First-principles data

diamond cubic Si, (Ga(Si)–Cᵢ) defect complex, net spin 1 μB at charge 0 and 0 μB at charge -1, in a metastable form at charge -1 by HISS + one-dimensional multiphonon theory with HSE06 coupling (remark: such values missed their lab check badly, and real capture can be far faster) => electron-capture cross section of the 0 charge state at room temperature, direct multiphonon process 4.7e-15 cm²
Ta-doped ZnO (P63mc, 2.08% of Zn sites substituted, 8.8×10²⁰ cm⁻³), periodic array of neutral dopants, at the undoped r2SCAN lattice, site symmetry 3m, no spin-orbit coupling by TASK on r2SCAN geometries (remark: not checked against measurements) => electron–dopant scattering potential (rms matrix element × cell volume) for states 0.60 Å⁻¹ apart and 1.05 eV from the band edge 210 eV Å³
Ru(0001), with a full layer of H in fcc hollows, C atom (in C5H9N2, which has no bond to the surface; bonded to H, C and N; one of 2 alike) of reacted 1,3-dimethylimidazol-2-ylidene (turned into C5H9N2 (with H from the slab, with no bond to the surface)), coverage 0.99 per nm² by r2SCAN ΔSCF on r2SCAN+rVV10 geometries (remark: not checked against measurements; other products may be lower) => initial-state part of the C 1s shift (relative to C bonded to H, C and N in gaseous IMe, after adding the adsorbate-free surface's work function) 3.18 eV
amorphous SiO2 of ordinary density, built by bond switching, one CO2 molecule, at one cell's bottleneck, in a ring of 7 Si and 7 O atoms, centred 2.5 Å from the nearest atom of the undisturbed glass, closest contact O to O 2.49 Å by rev-vdW-DF2 on r2SCAN+rVV10 geometries (remark: not checked against measurements; the glass is a bond-switching model) => ETS − E_gas for permeation (TS: highest point of the easiest path through the glass, gas: free-gas reference state) 0.62 eV, migration barrier from the lowest-energy site to the highest saddle point on the most favorable path through the glass 1.05 eV
cubic Mo (Im3̄m), freestanding 0.91 nm (111) film, 10 atomic layers, 300 K, current along [10-1] by PBEsol on rescaled r2SCAN geometries (remark: not checked against measurements) => G_ball/W (ΔEF = -0.2 eV) 8.55 G₀/nm, G_ball/W (ΔEF = -0.1 eV) 7.61 G₀/nm, G_ball/W (ΔEF = +0.1 eV) 7.15 G₀/nm, G_ball/W (ΔEF = +0.2 eV) 6.16 G₀/nm
a-SiO₂ on a-InGaZnO₄ (model 2), O atom (bonded to 1 W at 1.74 Å and 1 Ga at 2.01 Å with an angle of 140°; bonded to the added W; 6.1 Å into the amorphous InGaZnO4 from the interface) at W on Ga's site with added H (charge +4; 5.9 Å into the amorphous InGaZnO4 from the interface) in a stack by PBEsol ΔSCF on HSE06 geometries (remark: atoms' shifts narrowly missed their lab check; one small model of the interface; includes a wider rearrangement of the stack) => O 1s CLS vs. the same atom with the defect absent 1.01 eV, contribution of initial-state effects to the oxygen 1s XPS shift compared with the same atom without the defect 1.23 eV, final-state relaxation contribution to the O 1s BE shift vs. the same atom with no defect -0.22 eV
amorphous InGaZnO4, O atom (bonded to 3 In and 1 Ga; 3.79 Å from the defect) at interstitial H (charge -1; as a hydroxyl; nearest metals Zn at 2.3 Å, Ga at 2.5 Å, Zn at 2.8 Å, Ga at 2.9 Å and Ga at 3.2 Å) by LAK on r2SCAN geometries (remark: such values missed their lab check; a learned potential made the glass; it may ionize in a larger cell; metals trap two of the electrons, and in HSE06 such forms are almost never as stable as charge +1; includes a lasting rearrangement of the glass; the sign means little, as η is near 1) => ¹⁷O quadrupole coupling constant (C_Q) -1.95 MHz
diamond-cubic Ge, (Bi(Ge)–Va(Ge)) defect complex, net spin 1 μB at charge 0 and 2 μB at charge -1 by HISS (remark: the spin is unsure; from an extrapolated curve; such barriers missed their lab check, and real ones can be far lower) => classical electron capture barrier at charge 0 from the configuration coordinate diagram 0.64 eV, height of the crossing point above the initial-state minimum in the configuration coordinate diagram, hole capture at q = -1 0.16 eV
thermal ALD of Ir on Ir(211) from IrF6, then H2O, doses: 10 Pa for 2 s then 100 Pa for 10 s, with 5 s purges by a mean-field microkinetic model on rev-vdW-DF2 (worse than guessing on published processes) (remark: this model missed its lab check; every site acts as a step edge in the model; saturation is unsure, as dense layers rebuild the surface; etching; that may be false, as this functional puts deposition too far uphill) => net growth per cycle (GPC) of Ir at 400 °C -18000 atoms/nm²
an interstitial O at the 180° domain wall on (010) in polar orthorhombic (Pca21) Hf0.5Zr0.5O2, with the tetragonal pattern reversed and the polar layers in register, which is locally Pbca, cations ordered in planes that alternate along c, charge -2, defect at (0, 0, 0.5) of the non-polar parent's cell, one defect per 53 Å² of wall by r2SCAN on r2SCAN+rVV10 geometries (remark: not checked against measurements; the defect partly reverses its neighbours; the defect changes its form as the wall passes; a layer can be half reversed, so the wall's places are only nominal; the extra O can hold its layer partly reversed; uncorrected for its images' field, which can attract the wall) => binding energy between defect and domain wall, Eb > 0 for attraction 0.022 eV
HfO₂ (amorphous, 6.7 surface OH per nm²), N atom (bonded to 2 H and C, and to Hf of the surface) of intact adsorbed BuNH2, coverage 0.84 per nm² by r2SCAN on r2SCAN+rVV10 geometries (remark: one small patch, and a learned potential made the glass) => ground-state q_Bader(N) -1.21 e, q_Bader(N) with the core hole (hole charge included) -1.24 e, adsorbate's uptake of Bader electrons in response to core ionisation (overstates the charge transfer) 0.15
the reaction Rh(EtCp)(cod)(g) + 15 NH3(g) → Rh(s) + 15 HCN(g) + 51/2 H2(g), cod: 1,5-cyclooctadiene by CCSD(T) with measured sublimation enthalpies => ΔH_298K for the reaction 26.12 eV
a-Al₂O₃ with an OH site density of 7.2 sites/nm², reaction O-H* + MoO2Br2 → O-MoO2Br* + HBr, 1.11 nm² cell by HSE06-D3(BJ)//r2SCAN+rVV10 (remark: not checked against measurements; one patch of a glass that a learned potential made; other bonds change too; the slab has a lower form) => reaction energy to the adsorbed products, relative to the separated reactants -1.64 eV, overall energy change of reaction from isolated reactants to isolated products -1.08 eV, by-product desorption energy 0.56 eV
gas-phase ion-pair formation e⁻ + MoF5(NHMe) → MoF4(NHMe)⁺ + F⁻ + e⁻ by PBE0-D3(BJ)//ωB97X-D3(BJ) (remark: not checked against measurements) => thermodynamic threshold (T = 0 K) 9.03 eV
SiCl₂I₂(ads) → SiClI₂(ads) + Cl(ads) on Si-terminated tetragonal MoSi₂(112) by r2SCAN+rVV10//rev-vdW-DF2 (remark: the same calculation in rev-vdW-DF2 missed its lab check; the path may rise further; the barrier may be far too high, as the path may not begin at the reactant's lowest pose; only an estimate, as no saddle converged) => ETS − E(gas-phase reactant) -0.30 eV
cubic TiN (Fm3̄m), (311) face, 15.3 Å slab, with a stepped cut in a cell of 5.18 × 5.98 Å at 107° by r2SCAN (remark: r2SCAN probably overstates the clean faces' magnetism) => work function φ 3.80 eV [experiment: TiN (Fm-3m): work function = 4.7 eV]